{"compound": "tetragonal PtPdCuSn", "space_group": "I-4m2, tetragonal", "system": "Co replacing Pt, 1/8 substitution", "method": "HSE06", "DOS within ~0.4 eV of EF [states/eV per atom]": 0.278}
{"compound": "tetragonal Rh5Pt2", "space_group": "I4/mmm, tetragonal", "system": "neutral Rh vacancy (site 1 of 3), 35-site supercell", "method": "HSE12s", "DOS within ~0.4 eV of EF [states/eV per atom]": 0.948}
{"compound": "tetragonal Fe8Al", "space_group": "I4/mmm, tetragonal", "system": "Pt replacing Fe (next to 1 Al and 13 Fe), 1/24 substitution", "method": "r2SCAN+rVV10", "DOS within ~0.4 eV of EF [states/eV per atom]": 0.668, "spin polarization near the Fermi level [%]": -47.93, "net spin magnetisation per cell [μB]": 59.59, "largest local magnetic moment (spin contribution) [μB]": 2.791}
{"compound": "tetragonal HfRh4Ga3", "space_group": "P4/mmm, tetragonal", "system": "neutral Ga vacancy (site 3 of 3), 32-site supercell", "method": "r2SCAN-L", "DOS within ~0.4 eV of EF [states/eV per atom]": 0.295}
{"compound": "orthorhombic AuCu", "space_group": "Pmma, orthorhombic", "system": "neutral Au vacancy, 32-site supercell", "method": "r2SCAN", "DOS within ~0.4 eV of EF [states/eV per atom]": 0.279}
{"compound": "orthorhombic Sc4MnCu3", "space_group": "Pmmm, orthorhombic", "method": "N12", "DOS within ~0.4 eV of EF [states/eV per atom]": 1.175, "spin polarization near the Fermi level [%]": -28.73, "largest local magnetic moment (spin contribution) [μB]": 2.583}
{"compound": "orthorhombic La2NiS", "space_group": "Cmcm, orthorhombic", "system": "neutral La vacancy (7-fold site), 32-site supercell", "method": "HSE03", "DOS within ~0.4 eV of EF [states/eV per atom]": 0.578}
{"compound": "HfZrTiTe6", "space_group": "P3m1", "system": "Y substituting for Hf, 1 in 4", "method": "HSE06+D3(BJ)", "DOS within ~0.4 eV of EF [states/eV per atom]": 0.203}
{"compound": "rhombohedral Mg2Hf2Pt3", "space_group": "R-3m, rhombohedral", "method": "optB88-vdW", "DOS within ~0.4 eV of EF [states/eV per atom]": 0.450}
{"compound": "FeCr2Te4", "space_group": "C2/m", "method": "PBEsol", "DOS within ~0.4 eV of EF [states/eV per atom]": 0.672, "spin polarization near the Fermi level [%]": 22.32, "largest local magnetic moment (spin contribution) [μB]": 2.901}
{"compound": "Mg2LaSi2", "space_group": "P4/mmm", "method": "rev-vdW-DF2", "DOS within ~0.4 eV of EF [states/eV per atom]": 0.351}
{"compound": "monoclinic Si8CGe7", "space_group": "Pm, monoclinic", "system": "Sn replacing Si (site 3 of 8), 1/16 substitution", "method": "HSE06", "DOS within ~0.4 eV of EF [states/eV per atom]": 0.046}
{"compound": "tetragonal Ba2Mg4Sn3Bi", "space_group": "P-4m2, tetragonal", "system": "neutral Mg vacancy (site 2 of 3), 30-site supercell", "method": "r2SCAN+SOC", "remark": "doubtful", "DOS within ~0.4 eV of EF [states/eV per atom]": 0.307}
{"compound": "tetragonal TiCo2Ni3Al4", "space_group": "P4mm, tetragonal", "method": "AM05", "DOS within ~0.4 eV of EF [states/eV per atom]": 0.672}
{"compound": "EuAg4In8", "space_group": "C2/m", "system": "neutral In vacancy (site 3 of 4), 26-atom cell", "method": "HSE06", "DOS within ~0.4 eV of EF [states/eV per atom]": 0.301, "spin polarization near the Fermi level [%]": 0.64, "net spin magnetisation per cell [μB]": 14.23, "largest local magnetic moment (spin contribution) [μB]": 7.018}
{"compound": "cubic MgPtNiAl", "space_group": "F-43m, cubic", "system": "neutral Pt vacancy, 32-site supercell", "method": "WC", "DOS within ~0.4 eV of EF [states/eV per atom]": 0.443}